Calculated properties

At the DFT-LDA level, stishovite (O2Si) [P42/mnm, #136] shows a m_e* of 0.45 m0. When O2Si (amorphous) is measured, the electron mass is 0.5 m_e (film, tunnelling effective mass, thermally grown thin oxide, Fowler-Nordheim tunnelling).
According to TPSS, zinc-blende BP [F-43m, #216] (under an applied pressure of 2 GPa) has a m_e* of 0.30 m0. As measured, BP (zincblende, F-43m) at ambient pressure has an electron mass of 0.67 m_e (300 K).
At the WC level, ordered Mg0.5Zn0.5Se [P3m1, #156] shows a m_e* of 0.12 m0.
At the DFT (PBEsol) level, K3IO [Pm-3m] shows a m_e* of 0.31 m0.